{"formula": "magnesium vanadium oxide (Mg8VO9)", "sg": "P-31m, trigonal", "xc": "r2SCAN", "formation energy per atom [eV/atom]": -2.89}
{"formula": "calcium manganese germanide (CaMn3Ge)", "sg": "P4/nmm, tetragonal", "xc": "r2SCAN", "formation energy per atom [eV/atom]": -0.35}
{"formula": "nickel palladium antimonide (Ni3PdSb3)", "sg": "P6_3/mmc, hexagonal", "xc": "r2SCAN+rVV10", "formation energy per atom [eV/atom]": -0.05}
{"formula": "intermetallic Pd7In", "sg": "Fm-3m, cubic", "xc": "r2SCAN", "formation energy per atom [eV/atom]": -0.25}
{"formula": "strontium manganese germanide (SrMn2Ge)", "sg": "Cmcm, orthorhombic", "xc": "r2SCAN", "formation energy per atom [eV/atom]": -0.35}
{"formula": "CsBa3V7RuAs8", "sg": "C2, monoclinic", "xc": "r2SCAN", "formation energy per atom [eV/atom]": -0.77}
{"formula": "lanthanum zirconium oxide (La2ZrO5)", "sg": "Pmmn, orthorhombic", "xc": "r2SCAN", "formation energy per atom [eV/atom]": -3.65}
{"formula": "calcium lanthanum selenide (Ca2LaSe)", "sg": "P4/nmm, tetragonal", "xc": "r2SCAN", "formation energy per atom [eV/atom]": -1.07}